{"formula": "AlSb₂S₄Cl", "sg": "C2/m", "xc": "r²SCAN+rVV10", "enthalpy of formation [eV/atom]": -0.8}
{"formula": "Ag13In5", "sg": "Pm", "xc": "r²SCAN", "enthalpy of formation [eV/atom]": 0.0}
{"formula": "V₅MoAl₂", "sg": "I4/mmm", "xc": "r²SCAN", "enthalpy of formation [eV/atom]": -0.2}
{"formula": "VNi₁₂Ge₃", "sg": "P4/mmm", "xc": "r²SCAN", "enthalpy of formation [eV/atom]": -0.2}